r²SCAN+rVV10 run on a shorted capacitor of wurtzite Al0.67Sc0.33N (0001) between Ti-ended TiN(111) electrodes, 8 cation planes thick, ordered alloy with zigzag chains of the rarer cation, rock-salt TiN strained to fit the film, abrupt single-domain model, with Nb in place of the metal of the electrode's first plane at its top interface, polarized toward the top interface, at the interface that the polarization points away from (remark: not checked against measurements; the electrode is strained by up to 5.6%) finished: areal density of contacts from the film's N to the electrode's Ti = 25.3 per nm², shortest length of contacts from the film's N to the electrode's Ti = 2.22 Å, mean length of contacts from the film's N to the electrode's Ti = 2.29 Å, areal density of contacts from the film's Al to the electrode's Ti = 14.5 per nm², shortest length of contacts from the film's Al to the electrode's Ti = 2.62 Å, mean length of contacts from the film's Al to the electrode's Ti = 2.86 Å